Simulation summary

Task: estimate the DFT-r2SCAN result for Ge2 O6 Sn1 (P42/mnm, tetragonal).
Answer: shear modulus μ 126 GPa and tensile modulus 320 GPa

Task: estimate the DFT-r2SCAN result for Ag4 Mg2 Ni3 O8 (P2/m, monoclinic).
Answer: V/N 11.5 Å³ per atom

Q: What does DFT-r2SCAN give for Al1 Cr3 O8 Zn2 (R-3m, rhombohedral)?
A: The largest atomic magnetic moment is 2.41 Bohr magnetons, the Js is 0.00 T and the energetic preference for ferromagnetism over the lowest-lying alternative ordering is -30 meV per magnetic atom.

Task: estimate the DFT-r2SCAN result for Sr2CaAl3Si3 (P-62m).
Answer: magnetic moment 0.00 μB/atom

Task: estimate the DFT-PBE result for B4 Mo4 Pt1 (P-4m2, tetragonal).
Answer: formation enthalpy -0.44 eV/atom

Task: estimate the r²SCAN+rVV10 result for In2 Li2 Rh3 (R-3m, rhombohedral).
Answer: formation enthalpy -0.33 eV/atom

Q: What does r²SCAN+rVV10 give for V2Ni3Sb3 (Imm2)?
A: The magnetic moment is 0.00 μB/atom.

Task: estimate the r²SCAN+U result for Cd1 F6 Mo1 Na1 (P-31c, trigonal).
Answer: formation enthalpy -2.75 eV/atom